Simulation summary

According to r2SCAN+rVV10, the Ag4 Hg3 Se9 Sn2 (1 1 -1) surface (P1, #1) has a surface formation energy of 0.4 J/m^2. According to HSE06, As1 Ga1 In1 P1 (R3m, #160) has a computed E<sub>g</sub>^dir of 0.66 eV. At the r²SCAN level, Ca6 O8 V1 (Fm-3m, #225) (remark: the magnetic order is undecided) shows a largest atom-resolved magnetic moment of 0.79 Bohr magnetons, a saturation magnetic polarisation J<sub>s</sub> of 0.00 T and a ferromagnetic stabilization energy relative to the lowest competing magnetic order of -1 meV per magnetic atom. At the r²SCAN level, the Ba1 S2 Zn1 (0 0 1) surface (Pnma, #62) shows a surface formation energy of 0.6 J/m^2. According to r²SCAN, the La1 Li3 Pd2 (11-20) surface (P6/mmm, #191) has a surface formation energy of 0.8 J/m^2. According to HSE06, Cd2 O5 Te1 (C2/c, #15) has a computed E<sub>g</sub>^dir of 2.25 eV. According to r²SCAN, Ir1 O4 Pd1 (P2/m, #10) has a largest atom-resolved magnetic moment of 0.42 Bohr magnetons, a saturation magnetic polarisation J<sub>s</sub> of 0.00 T, a magnitude of the spin polarization at the Fermi level of 0.00 % and a ferromagnetic stabilization energy relative to the lowest competing magnetic order of -31 meV per magnetic atom. According to r²SCAN, Al4 Au4 Sr3 (I-43m, #217) has a B<sub>0</sub> of 69 GPa. At the RPBE level, the Al2 Ho1 Si2 (10-11) surface (P-3m1, #164) shows a hydrogen adsorption energy calculated with the RPBE functional of -0.41 eV, a RPBE adsorption energy of CH<sub>3</sub> of -0.08 eV and a RPBE ΔΔE_ads (H − CH<sub>3</sub>) of -0.32 eV. According to r²SCAN, the (11-20) surface of CaLa2SnO6 (R-3) has an E<sub>vac</sub> − E<sub>VBM</sub> of 5.7 eV. According to r2SCAN+rVV10, Cd1 Mg4 S5 (P3m1, #156) has a net spin moment of 0.0 Bohr magnetons per atom. At the r²SCAN level, B2 Ba2 Cl1 O6 Y1 (P2<sub>1</sub>/m, #11) shows a density of 4.47 g/cm³, a decomposition energy (negative if stable) of -12 meV per atom and an energy of cohesion of 6.44 eV atom⁻¹. In the lab, CuGaS2 (I-42d) shows a bulk modulus of 96 GPa (chalcopyrite). According to r2SCAN+rVV10, chalcopyrite copper gallium disulfide has a B<sub>0</sub> of 89 GPa. According to rev-vdW-DF2, As1 La1 O1 S2 (P4/nmm, #129) has a net spin moment of 0.0 Bohr magnetons per atom. At the r²SCAN level, the Mg1 O6 Ti1 Tm2 (1 0 -1) surface (P2<sub>1</sub>/c, #14) shows a surface formation energy of 1.6 J/m^2. According to r²SCAN, the (110) surface of RbLa20Ag3S32 (I-4) has a surface formation energy of 0.6 J/m^2.